Computed values

The (0001) surface of Lu5In3 (space group P63/mcm) was studied in GGA-PBE, where its specific surface energy equals 1.00 J/m2.
Within r²SCAN, a (0001)-oriented surface of MgAl2O4 (space group R-3m, #166) is found to have a specific surface energy of 0.11 J/m2. In the lab, MgAl2O4 (spinel, Fd-3m) shows a mean surface energy of 1.8 J/m² (surface enthalpy, derived indirectly, oxide melt solution calorimetry).
A (311)-oriented surface of ZrPtZn2 (space group Fm-3m, #225) was studied in r²SCAN, where its specific surface energy equals 1.40 J/m2.
Within r2SCAN+rVV10, a (010)-oriented surface of AcPaO4 (space group Cmc21, #36) is found to have a specific surface energy of 1.22 J/m2.
Within r2SCAN+rVV10, a (20-21)-oriented surface of BaMg2P2 (space group P-3m1, #164) is found to have a specific surface energy of 0.80 J/m2.
Within r2SCAN+rVV10, a (100)-oriented surface of ScAu2Ga (space group Fm-3m, #225) is found to have a specific surface energy of 1.63 J/m2.
Within r2SCAN+rVV10, a (331)-oriented surface of zinc-blende InAs (remark: may be polar) is found to have a specific surface energy of 0.89 J/m2. In the lab, InAs (F-43m) shows a surface energy of 0.43 J/m² (single crystal, (110) face, indentation).
Within r2SCAN+rVV10, the (001) surface of Ba2AgAlSi2 (space group P-4m2) is found to have a specific surface energy of 0.34 J/m2.
A (100)-oriented surface of LiCuO2 (space group Cmme, #67) was studied in r2SCAN+rVV10, where its specific surface energy equals 0.66 J/m2.
Within GGA-PBE, a (11-20)-oriented surface of Y2In (space group P63/mmc, #194) is found to have a specific surface energy of 0.91 J/m2.
The (100) surface of BaAlAc3Te3 (space group Pm-3m) was studied in r2SCAN+rVV10, where its specific surface energy equals 0.55 J/m2.
The (110) surface of ZrPt (space group Pmma) was studied in r2SCAN+rVV10, where its specific surface energy equals 1.81 J/m2.
A (201)-oriented surface of BaNiAs (space group Cmce, #64) (treated as non-magnetic) was studied in r²SCAN, where its specific surface energy equals 0.80 J/m2.
A (001)-oriented surface of RaBeSe2 (space group C2/m, #12) was studied in r2SCAN+rVV10, where its specific surface energy equals 0.43 J/m2.
Within r²SCAN, a (0001)-oriented surface of Ni2ZrAl (space group P63/mmc, #194) (treated as non-magnetic) is found to have a specific surface energy of 2.04 J/m2.
Within r²SCAN, a (110)-oriented surface of Heusler MgNi2Sb (treated as non-magnetic) is found to have a specific surface energy of 0.85 J/m2.